{"compound": "Ca₁₀Si₆F(001)", "space_group": "I-42m, tetragonal", "system": "outermost layer half a layer of Si₂F, subsurface 2 Ca", "method": "r2SCAN", "E_vac − EF [eV]": 3.51}
{"compound": "Lu₂BiO₂(101)", "space_group": "I4/mmm, tetragonal", "system": "outermost layer half a layer of Bi, subsurface O", "method": "r2SCAN", "E_vac − EF [eV]": 4.08}
{"compound": "TiTa₃B₄(100)", "space_group": "Pmm2, orthorhombic", "system": "outermost layer TiTaB₂, subsurface Ta₂B₂", "method": "r2SCAN", "E_vac − EF [eV]": 3.62}
{"compound": "SrFeCoGe₂(001)", "space_group": "I-4m2, tetragonal", "system": "outermost layer half a layer of Sr, subsurface Ge", "method": "r2SCAN", "E_vac − EF [eV]": 1.70}
{"compound": "Y₁₁In₆Ge₄(110)", "space_group": "I4/mmm, tetragonal", "system": "outermost layer half a layer of Ge, subsurface 2 In", "method": "r2SCAN", "E_vac − EF [eV]": 4.01}
{"compound": "Zr₃NiO(021)", "space_group": "Cmcm, orthorhombic", "system": "outermost layer Zr, subsurface O", "method": "r2SCAN", "E_vac − EF [eV]": 3.27}
{"compound": "Y₃Au₂(110)", "space_group": "P4/mbm, tetragonal", "system": "outermost layer Y, subsurface Au", "method": "r2SCAN", "E_vac − EF [eV]": 3.36}
{"compound": "Ni₂ZrSb(10-10)", "space_group": "P6₃/mmc, hexagonal", "system": "outermost layer 2 Sb, subsurface Ni₂Zr", "method": "r2SCAN", "E_vac − EF [eV]": 4.77}
{"compound": "La3ZnN", "space_group": "R-3c", "system": "(01-12) surface, ending in LaZn over La", "method": "r²SCAN+rVV10", "E_vac − EF [eV]": 2.55}
{"compound": "Y₆In₂C(100)", "space_group": "Fm-3m, cubic", "system": "outermost layer Y₂In₂, subsurface Y₄C", "method": "r2SCAN", "E_vac − EF [eV]": 3.06}
{"compound": "ThPt2Ge2", "space_group": "P4/nmm", "system": "(001) surface, ending in Th over Pt", "method": "r2SCAN", "E_vac − EF [eV]": 3.08}
{"compound": "Li₃In₂(10-11)", "space_group": "R-3m, rhombohedral", "system": "outermost layer Li, subsurface In, Li and In", "method": "r2SCAN", "E_vac − EF [eV]": 3.32}